First-principles data

HCHO* → CH₂* + O* on Mo(110) / harmonic transition-state theory on r²SCAN+rVV10//rev-vdW-DF2 (remark: the same calculation in rev-vdW-DF2 missed its lab check on barriers) / log10 of the forward rate constant in s⁻¹ (200 °C) 8.7 / log10 of the forward rate constant in s⁻¹ (300 °C) 9.5 / log10 of the forward rate constant in s⁻¹ (400 °C) 10.1 / log10 of the backward rate constant in s⁻¹ (300 °C, per site at unit coverages) -6.6 / log10 of the reaction probability per collision from the gas (300 °C) 0.0
the third transition state in the aqueous cleavage of the Si-N bond of SiF3-N(SiH3)2 (a cluster model of silicon nitride) by HF2⁻, 3 further explicit waters, etchant at 1 mol/L, associative path; at this point: 2 H transfers / ωB97M-V/SMD//B3LYP-D4 / Si-N Wiberg bond order (bond to the leaving group) 0.53 / intrinsic atomic orbital charge on the central Si 1.95 e / intrinsic atomic orbital charge on the leaving N -1.29 e